{"compound": "an isolated pair of neutral Ar and Fe atoms", "system": "lowest electronic state found, head-on collision, by centre-of-mass energy", "method": "scalar-relativistic Hartree-Fock", "remark": "not checked against measurements", "minimum internuclear distance at a collision energy of 1 eV [Å]": 2.476, "minimum internuclear distance at a collision energy of 3 eV [Å]": 1.985, "minimum internuclear distance at a collision energy of 10 eV [Å]": 1.583, "minimum internuclear distance at a collision energy of 30 eV [Å]": 1.261, "minimum internuclear distance at a collision energy of 100 eV [Å]": 0.926, "minimum internuclear distance at a collision energy of 300 eV [Å]": 0.698}
{"compound": "free pair of neutral carbon and iron atoms", "system": "lowest electronic state found, head-on collision, vs. center-of-mass energy", "method": "scalar-relativistic r2SCAN", "remark": "not checked against measurements", "minimum internuclear distance at a collision energy of 1 eV [Å]": 1.172, "minimum internuclear distance at a collision energy of 3 eV [Å]": 1.127, "minimum internuclear distance at a collision energy of 10 eV [Å]": 1.023, "minimum internuclear distance at a collision energy of 30 eV [Å]": 0.876, "minimum internuclear distance at a collision energy of 100 eV [Å]": 0.690, "minimum internuclear distance at a collision energy of 300 eV [Å]": 0.520}